Computed values

Al9Fe2Ba [P6/mmm, #191], neutral vacant Al site (2-fold site), 24-atom cell, from the pure elements by PET-OMat-S (machine-learned potential) → defect formation energy 2.48 eV
Zn2SrSb2 [P-3m1, #164], neutral H interstitial, 30-atom cell, from the pure elements by r2SCAN meta-GGA (remark: doubtful: it includes the strain energy of another functional's geometry) → defect formation energy 1.43 eV
indium(II) telluride [P-6m2, #187], neutral Cu interstitial, 32-atom cell, Te-rich by SevenNet-0+D3(BJ) (machine-learned potential) → defect formation energy 0.75 eV
ZnHg2TeS2 [Cm, #8], neutral Hg antisite on the Te site, 30-atom cell, from the pure elements by r2SCAN meta-GGA (remark: doubtful) → defect formation energy 2.34 eV
Sc6GaTe2 [P-62m], neutral Te vacancy, 27-atom cell, from the pure elements by DFT (PBE) (remark: doubtful: it includes the strain energy of another functional's geometry) → defect formation energy 3.90 eV
Mg3Zn5O8 [P3m1], neutral Mg vacancy (site 2 of 3), 48-atom cell, from the pure elements by DFT (PBEsol) → defect formation energy 8.53 eV
W4SSe7 [P3m1], neutral Se vacancy (site 3 of 7), 36-atom cell, from the pure elements by optB88-vdW (remark: doubtful: it includes the strain energy of another functional's geometry) → defect formation energy 2.62 eV
Cd3HgS3Se [P3m1], neutral Hg vacancy, 32-atom cell, from the pure elements by PET-OMat-S (machine-learned potential) → defect formation energy 2.33 eV
fcc iridium, neutral C interstitial, 27-atom cell, from the pure elements by DFT (PBEsol) → defect formation energy 2.69 eV
Zn2La [Fd-3m], neutral H interstitial, 24-atom cell, Zn-rich by DFT (PBE) (remark: doubtful) → defect formation energy 0.02 eV
MoSSe [P-6m2, #187], neutral vacant Se site, 24-atom cell, from the pure elements by r2SCAN+D3(BJ) → defect formation energy 2.94 eV
PbFCl-type BaFBr, neutral Br interstitial, 24-atom cell, from the pure elements by DFT (PBE) (remark: doubtful: it includes the strain energy of another functional's geometry) → defect formation energy 3.28 eV
Li2Se [Immm], neutral Se vacancy, under +0.5% of biaxial strain in the (110) plane, 24-atom cell, Li-rich by DFT-LDA (remark: doubtful: it includes the strain energy of another functional's geometry) → defect formation energy 0.71 eV
NbMg14Ca [P-6m2, #187], neutral Mg interstitial, 48-atom cell, from the pure elements by DFT (PBE) (remark: doubtful: it includes the strain energy of another functional's geometry) → defect formation energy 1.61 eV
AlGa2Sc3N6 [Cm, #8], neutral vacant Ga site (site 1 of 2), 36-atom cell, from the pure elements by MACE-MPA-0 (machine-learned potential) → defect formation energy 4.76 eV
RbMg4ScAs4 [P2/m], neutral Sc interstitial, 30-atom cell, from the pure elements by DFT (PBEsol) → defect formation energy 0.78 eV
Ge9Si5 [Cm, #8], neutral Si antisite on the Ge site (site 7 of 9), 42-atom cell, Ge-rich by RPBE (remark: doubtful: it includes the strain energy of another functional's geometry) → defect formation energy -0.27 eV
CoIrYSi2 [I-4m2, #119], neutral H interstitial, 25-atom cell, from the pure elements by MACE-MPA-0 (machine-learned potential) → defect formation energy 0.12 eV
MoSi2-type Hf2Cu [I4/mmm], neutral O interstitial, 27-atom cell, Cu-rich by SevenNet-0 (machine-learned potential) → defect formation energy -2.58 eV
Hf2YLaO7 [Imma, #74], neutral Hf antisite on the La site, 44-atom cell, from the pure elements by DFT (PBEsol) → defect formation energy 2.59 eV
WIrO5 [Amm2, #38], neutral Li interstitial, 28-atom cell, from the pure elements by r2SCAN meta-GGA → defect formation energy -2.41 eV
Mo2Hf2C3 [R3m, #160], neutral vacant Hf site (3-fold site), 28-atom cell, from the pure elements by r2SCAN meta-GGA → defect formation energy 4.01 eV
2H-WS2 [P63/mmc], neutral O interstitial, 24-atom cell, S-rich by DFT (PBE) (remark: doubtful: it includes the strain energy of another functional's geometry) → defect formation energy 0.37 eV
FeVTe4 [P-6m2], neutral Te vacancy (next to 3 Fe), 24-atom cell, from the pure elements by rev-vdW-DF2 → defect formation energy 0.75 eV